| crystal | symmetry | case | theory | remark | result |
|---|---|---|---|---|---|
| alpha-quartz SiO2 | P3221 | nearest-neighbor Zr_Si–S_O pair | PBE0 | S_O–Zr_Si(+3) may not be converged; the host may rearrange around S_O–Zr_Si(+2) | (+3/+2) thermodynamic transition level above the valence band edge 0.88 eV |
| (10-11)-oriented β-WSi2 surface | - | terminated by a half layer of Si over Si, from the bulk band edges | r2SCAN | - | ionization potential (IP) 4.29 eV |